1. hydroxylated monoclinic HfO2(-111) surface with terminal and bridging OH densities of 2.3 and 2.3 nm⁻², respectively, reaction O-H* + SiMe3Cl → O-SiMe3* + HCl (first ligand exchange), surface cell area 1.31 nm²: r²SCAN+rVV10 (remark: not checked against measurements) adsorption energy before reaction (negative if bound) -0.85 eV, reaction energy from separated reactants to separated products -0.36 eV, energy of reaction from isolated reactants to adsorbed products, before any product desorbs -0.97 eV, E_des of the gaseous product 0.61 eV
2. one Au atom adsorbed on O-covered TiN(111) (1 ML O at the positions of the next N plane): r²SCAN+rVV10 (remark: this method missed its lab check on metal adatoms; the adatom is metastable, as it's lower once it enters or rearranges the surface; an idealized termination) atomic adsorption energy with respect to the isolated atom (negative means binding) -0.601 eV